Computed values

Zr5In (Cmmm), (100) surface, 8.8 Å film / PBEsol / surface energy 1.70 J/m²
Sc3RuGa3Ge2 (P31m), tungsten-for-scandium substitution, 1 out of 9 / r2SCAN / substitution energy E_sub 3.70 eV